Cu1 Se1 Te1 Y1 [P3m1]; r2SCAN meta-GGA; energy of formation: -1.20 eV per atom
B3 C3 Eu1 [Pm-3n]; DFT (PBE); net moment: 0.91 μB per atom
RbGaF3 (rubidium gallium fluoride) [Fm-3m]; r2SCAN meta-GGA; density: 4.22 g/cm³; cohesive energy: 3.99 eV/atom
intermetallic GdTaRu2 [Fm-3m]; r2SCAN meta-GGA; volume: 17.5 Å³ per atom